Calculations on FeGe₂ in No. 12 with DFT-PBEsol yield an isotropic aggregate V_P of 5.633 km/s, a transverse elastic wave velocity in the polycrystal of 3.219 km/s and a Debye temperature from elastic constants of 443.3 K. Calculations on HfMnCoSn in No. 216 (constrained to the TiMnCoSn lattice) with PET-OMat-S (machine-learned potential) yield an isotropic aggregate V_P of 5.735 km/s, a transverse elastic wave velocity in the polycrystal of 3.173 km/s and a Debye temperature from elastic constants of 436.8 K. Calculations on Lu₅TiZn₆ in No. 71 (constrained to the Y₅TiZn₆ lattice) with DFT-r2SCAN yield an isotropic aggregate V_P of 3.518 km/s, a transverse elastic wave velocity in the polycrystal of 2.077 km/s and a Debye temperature from elastic constants of 247.7 K. With DFT-HSE06, we obtain for wurtzite ZnPo an isotropic aggregate V_P of 3.028 km/s, a transverse elastic wave velocity in the polycrystal of 1.620 km/s and a Debye temperature from elastic constants of 169.6 K.